First-principles data

formula	symmetry	case	measured	functional	remark	γ$_{surf}$ [J m-2]
GaAlPSb (11$\bar{2}$0) surface	R3m, rhombohedral	thickness t = 4.1 Å	-	revPBE	doubtful: it includes the strain energy of another functional's geometry	0.31
anatase-type zirconia (110) surface	-	thickness t = 4.2 Å	ZrO2 (monoclinic, P21/c): mean surface energy 3.4 J/m² (surface enthalpy, anhydrous surface, averaged over facets, calorimetry on nanoparticles)	DFT (PBE)	-	1.70